First-principles data

| Crystal | Symmetry | Case | Functional | Remark | Result |
|---|---|---|---|---|---|
| saddle point for the gas-phase GeCl$_{3}$NH$_{2}$ + NH$_{3}$ → GeCl$_{2}$(NH$_{2}$)$_{2}$ + HCl protonolysis reaction | - | reaction path with 2S+1 = 1 | ωB97X-D3(BJ) | - | magnitude of the imaginary vibrational frequency 92 cm-1; overall charge on the first reactant's atoms by Hirshfeld (stockholder) partitioning -0.29 e |
| rhombohedral perovskite lanthanum aluminate | - | zinc hopping between interstitial positions, path: the lowest for long-range travel, charge +2 | r2SCAN | not checked against measurements | E$_{mig}$ 1.13 eV |
| cubic ruthenium | No. 225 | stretched along [211], otherwise unconstrained | PBEsol | past the first instability in r2SCAN | tensile stress (true) at 7.5% extension 31.4 GPa; tensile stress (true) at 10% extension 38.4 GPa; tensile stress (true) at 12.5% extension 43.7 GPa; tensile stress (true) at 15% extension 47.1 GPa; tensile stress (true) at 17.5% extension 49.1 GPa; tensile stress (true) at 20% extension 49.1 GPa |
| amorphous-phase In$_{2}$O$_{3}$ | - | O atom (bonded to 4 In; 3.10 Å from the defect) at an O vacancy holding two H (charge +2; as one H on metal and a hydroxyl; the missing O was bonded to 4 In; nearest metals In at 2.1 Å, In at 2.1 Å, In at 2.4 Å, In at 2.6 Å and In at 3.5 Å) | LAK on r2SCAN geometries | such values missed their lab check; a learned potential made the glass; the sign means little, as η is near 1 | ¹⁷O quadrupolar coupling constant C_Q -1.13 MHz |
| bare hexagonal La2O3(0001) | - | O atom (bonded to C, and to La of the surface; one of 3 alike) of intact adsorbed Mo(CO)6, coverage 0.83 per nm² | r2SCAN on r2SCAN+rVV10 geometries | a bond of the surface opens; a little less sure, as it converged slowly | Bader charge on core-ionised O, counting the hole's positive charge -0.73 e; core-hole-induced increase in the adsorbate's Bader electron count (overestimates CT) 0.14 |
| the aqueous oxidation of the Si-Si bond of Si(OSiH3)(SiH3)(OH)-SiH3 (a cluster model of silicon with oxygen) by peracetic acid | - | 3 further explicit waters, etchant at 1 mol/L, multistep oxidation | ωB97M-V/SMD//B3LYP-D4 | this method missed its lab check | gas-phase electronic contribution to the activation free energy at 25 °C 18.3 kJ mol⁻¹; contribution of implicit solvation to the free energy of activation at 25 °C -4.9 kJ mol⁻¹; ZPE contribution to ΔG‡ at 25 °C 6.3 kJ mol⁻¹; thermal enthalpy correction to ΔG‡ (excluding ZPE) at 25 °C -3.2 kJ mol⁻¹; entropic contribution (−TΔS‡) to the Gibbs free energy of activation at 25 °C 63.3 kJ mol⁻¹ |
| hydroxylated α-Al$_{2}$O$_{3}$(0001) with a bridging OH density of 15.3 nm⁻² | - | those unreacted O-H bonds that were held in place (14 per cell) around the step O-SiMe3* + TiCl4 → O-TiCl3* + SiMe3Cl (earlier: SiMe3(NMe2) binds at O-H and loses NMe2 as HNMe2), cell area 1.4 nm² | finite-field PBEsol | not checked against measurements; each bond is taken as a local mode | total infrared stretching intensity before the reaction step, polarised perpendicular to the surface 64 km/mol |
| reaction Ir(EtCp)(cod)* → Ir(EtCp)* + cod* on Ir(100) | - | cod: 1,5-cyclooctadiene | RPBE//rev-vdW-DF2 | this method puts whole depositions too far uphill | reaction energy at infinite separation of the adsorbed species -2.75 eV |
| Ta adatom on Rh(100) | - | - | r2SCAN+rVV10 | the program warned about an electronic state | adatom–Rh bond length (shortest) at the lowest-barrier diffusion transition state 2.22 Å; adatom height at the transition state of the easiest hop, relative to the clean surface's outermost atom 1.70 Å; net Bader charge at the saddle point of the lowest-energy hopping path 1.02 e; magnitude of the Hirshfeld atomic spin population N↑ − N↓ of the adatom at the easiest hop's saddle point 0.00 μB |
| Si$_{42}$C$_{10}$O$_{64}$ model of amorphous silicon oxycarbide containing 9 at.% carbon and no hydrogen | - | reaction Si-C + CH3OH → Si-OCH3 + H-C of one molecule with one Si-C bond, reaction at the bond whose TS lies lowest of those examined | r2SCAN on r2SCAN+rVV10 geometries | barely checked against measurements; the glass is a bond-switching model; probably about 0.2 eV too low, to judge by coupled cluster on molecules | activation energy E$_{a}$ from the lowest-energy pre-reaction state at the bond 0.81 eV |
| cubic BN (F-43m) with a 6.25% C fraction on the N sublattice (5.3×10²¹ cm⁻³) | - | neutral dopants in a periodic supercell, undoped r2SCAN lattice parameters, without SOC | TASK on r2SCAN geometries | not checked against measurements | doping-induced valence band edge shift (aligned at the host cores) 0.594 eV; fraction of spectral weight preserved at the valence band edge 85 %; percentage contribution of carbon to the valence band maximum (VBM) 15 %; E$_{C}$(doped) − E$_{C}$(undoped) with the host cores aligned 0.221 eV; band-unfolding weight of the CBM state 99 %; C character at the bottom of the conduction band 2.0 % |
| C | Fd-3m | Ir on C's site, charge 0, spin 1/2, about C3v symmetry, nucleus: Ir with 12 C at 1.84 to 2.58 Å, part of the defect and with the most spin | DD-PBE0 on HSE06 geometries | transition-metal guests' couplings missed their lab check; the orbital term is left out, and may be large; the isotropic part lacks core polarization | anisotropic ¹⁹³Ir hyperfine constant b (A∥ = a + 2b) 51.4 MHz |